aqueous [TiF(OH)4]²⁻, trigonal bipyramidal, doublet; ωB97M-V/SMD//B3LYP-D4 with no outer waters; HOMO energy -6.223 eV; LUMO energy (may be a diffuse state) 0.880 eV; continuum solvation energy -921.2 kJ/mol; dipole moment (about the center of mass) 1.73 D
aqueous [CeO(C2H5NO2)(H2O)5]²⁺, pentagonal bipyramidal, singlet, ligand bound by 1 carboxyl O, protonated at amine N; ligand, in any protonation state: glycinate; ωB97M-V/SMD//B3LYP-D4 with no outer waters; HOMO energy -10.708 eV; LUMO energy (may be a diffuse state) -0.210 eV; continuum solvation energy -1004.8 kJ/mol; dipole moment (about the center of mass) 22.28 D
[Ru(HO2)2(H2O)4]2+ in water, octahedral, triplet, ligand bound by 2 O, protonated at O ×2; ligand, in any protonation state: peroxide; ωB97M-V/SMD//B3LYP-D4 with no outer waters (remark: a ligand is largely a radical, so the oxidation state is only formal); HOMO energy -10.371 eV; LUMO energy (may be a diffuse state) -2.278 eV; continuum solvation energy -1013.2 kJ/mol; dipole moment (about the center of mass) 16.43 D
[Ni(HO2)(H2O2)(O2)(H2O)3] dissolved in water, octahedral, quartet, ligand bound by 2 O and 1 OH, protonated at O ×2 and coordinated O; ligand, in any protonation state: peroxide; ωB97M-V/SMD//B3LYP-D4 with no outer waters (remark: a ligand is largely a radical, so the oxidation state is only formal); HOMO energy -8.690 eV; LUMO energy (may be a diffuse state) 0.200 eV; continuum solvation energy -192.6 kJ/mol; dipole moment 16.47 D
aqueous [Ni(H2PO4)3(H2O)3]⁻, octahedral, triplet, ligand bound by 3 phosphoryl O, protonated at phosphoryl O ×6; ligand, in any protonation state: phosphate; ωB97M-V/SMD//B3LYP-D4 with no outer waters; HOMO energy -10.129 eV; LUMO energy (may be a diffuse state) 0.626 eV; continuum solvation energy -362.3 kJ/mol; dipole moment (about the center of mass) 17.71 D
[TiCl(OH)2(H2O)3] dissolved in water, octahedral, S = 1/2; ωB97M-V/SMD//B3LYP-D4 with no outer waters; HOMO energy -7.733 eV; LUMO energy (may be a diffuse state) 0.526 eV; continuum solvation energy -173.8 kJ/mol; dipole moment 10.17 D
aqueous species Ir(C3H4N2)(H2O)5³⁺, octahedral, singlet, ligand bound by 1 ring N, protonated at ring N; ligand, in any protonation state: pyrazole; ωB97M-V/SMD//B3LYP-D4 with no outer waters; HOMO energy -9.767 eV; LUMO energy (may be a diffuse state) 0.202 eV; continuum solvation energy -1866.8 kJ/mol; dipole moment (about the center of mass) 11.08 D
aqueous [Ru(C3H4N2)2(H2O)4]²⁺, octahedral, singlet, ligand bound by 2 ring N, protonated at ring N ×2; ligand, in any protonation state: imidazole; ωB97M-V/SMD//B3LYP-D4 with no outer waters; HOMO energy -7.842 eV; LUMO energy (may be a diffuse state) 0.523 eV; continuum solvation energy -749.6 kJ/mol; dipole moment (about the center of mass) 4.02 D
[MoO3(C6H5O3)(H2O)]⁻ anion in water, distorted octahedral, singlet, ligand bound by 1 carbonyl O and 1 phenolic O; ligand, in any protonation state: maltolate; ωB97M-V/SMD//B3LYP-D4 with no outer waters; HOMO energy -8.435 eV; LUMO energy (may be a diffuse state) 0.421 eV; continuum solvation energy -380.4 kJ/mol; dipole moment (about the center of mass) 22.61 D
[Cr(C6H4O2)2(H2O)2]⁻ anion in water, octahedral, quartet, ligand bound by 4 phenolic O; ligand, in any protonation state: catecholate; ωB97M-V/SMD//B3LYP-D4 with no outer waters; HOMO energy -7.189 eV; LUMO energy (may be a diffuse state) 0.722 eV; continuum solvation energy -321.2 kJ/mol; dipole moment (about the center of mass) 9.64 D
[Hg(C2H7NO)2]2+ in water, roughly seesaw, singlet, ligand bound by 2 alcohol OH and 2 amine N, protonated at coordinated alcohol O ×2; ligand, in any protonation state: ethanolamine; ωB97M-V/SMD//B3LYP-D4 with no outer waters; HOMO energy -10.878 eV; LUMO energy (may be a diffuse state) 0.145 eV; continuum solvation energy -840.4 kJ/mol; dipole moment (about the center of mass) 3.52 D
aqueous [Cu(C10H8N2)(H2O)2]⁺, distorted tetrahedral, singlet, ligand bound by 2 ring N; ligand, in any protonation state: 2,2′-bipyridine; ωB97M-V/SMD//B3LYP-D4 with no outer waters; HOMO energy -8.059 eV; LUMO energy (may be a diffuse state) -0.099 eV; continuum solvation energy -215.7 kJ/mol; dipole moment (about the center of mass) 4.45 D
Ga(C5H7NO4)(H2O)3⁺ (aq), octahedral, singlet, ligand bound by 1 amine N and 2 carboxyl O; ligand, in any protonation state: L-glutamate; ωB97M-V/SMD//B3LYP-D4 with no outer waters; HOMO energy -10.201 eV; LUMO energy (may be a diffuse state) 0.377 eV; continuum solvation energy -523.2 kJ/mol; dipole moment (about the center of mass) 25.55 D
[AuBr(H2O)] dissolved in water, linear, spin multiplicity 1; ωB97M-V/SMD//B3LYP-D4 with no outer waters; HOMO energy -9.420 eV; LUMO energy (may be a diffuse state) 0.539 eV; continuum solvation energy -80.9 kJ/mol; dipole moment 10.54 D
aqueous species Rh(C2H7NO)(H2O)4³⁺, octahedral, singlet, ligand bound by 1 alcohol OH and 1 amine N, protonated at coordinated alcohol O; ligand, in any protonation state: ethanolamine; ωB97M-V/SMD//B3LYP-D4 with no outer waters (remark: a structure keeps a stray imaginary mode); HOMO energy -11.592 eV; LUMO energy (may be a diffuse state) -0.643 eV; continuum solvation energy -1885.8 kJ/mol; dipole moment (about the center of mass) 4.22 D
[Zn(C10H13N2O8)]⁻ anion in water, distorted octahedral, singlet, ligand bound by 2 amine N and 4 carboxyl O, protonated at carboxyl O; ligand, in any protonation state: ethylenediaminetetraacetate; ωB97M-V/SMD//B3LYP-D4 with no outer waters; HOMO energy -9.147 eV; LUMO energy (may be a diffuse state) 0.780 eV; continuum solvation energy -379.6 kJ/mol; dipole moment (about the center of mass) 24.43 D